Simulation summary

PbSn3O4 (Pmm2), sheet, 1 layer | PBE+D3(BJ) (remark: doubtful) | ionization potential 5.3 eV
Al2As4In3N (Cm, No. 8), Pb atom occupying an Al lattice site (site 2 of 2), 1/6 substitution | HSE06+D3(BJ) | theoretical E_LUMO − E_HOMO 0.000 eV
(100) AlGa2Sb3 surface (Imm2, No. 44), t_film = 8.8 Å | DFT (PBE) | surface formation energy 0.5 J/m2
(100) PdPtSi surface (I-4m2, No. 119), t_film = 10.1 Å | r2SCAN meta-GGA | density of states N(E) averaged over approximately EF ± 0.2 eV 0.328 states/eV per atom
(10-10) MgSe2Zn surface (P63mc, No. 186), t_film = 7.2 Å | PET-OMAD-S (machine-learned potential) | surface formation energy 0.4 J/m2
TlInP2S7 (C2), neutral S vacancy (site 2 of 4), 33-atom cell | HSE03 (remark: doubtful: the step to a band edge, which was taken from another method's bands, may not hold here) | theoretical largest spacing between adjacent energy levels near the Fermi level 2.387 eV | theoretical E_LUMO − E_HOMO 2.387 eV
(101) Ni2S2Tl surface (I4/mmm, No. 139), t_film = 10.7 Å | r2SCAN meta-GGA | E_vac − EF 4.8 eV
NbTe4W, 2D form | DFT (PBEsol) (remark: doubtful) | formation energy -0.2 eV/atom
α-quartz beryllium difluoride, Li atom occupying a Be lattice site, 11.1% Li-doped | WC | theoretical largest spacing between adjacent energy levels near the Fermi level 7.783 eV | theoretical E_LUMO − E_HOMO 0.052 eV
rocksalt scandium(III) nitride | DFT-LDA | density of states N(E) averaged over approximately EF ± 0.2 eV 0.030 states/eV per atom
Ga2SSe (P-6m2, No. 187), In atom occupying a Ga lattice site (next to 1 Ga and 3 Se), 1/16 substitution | DFT-LDA (remark: doubtful: it includes the strain energy of another functional's geometry) | ΔE_sub 0.4 eV
In2SeTe, Br atom occupying a Te lattice site in a sheet, 1/9 substitution | r2SCAN meta-GGA (remark: doubtful) | E_vac − EF 3.6 eV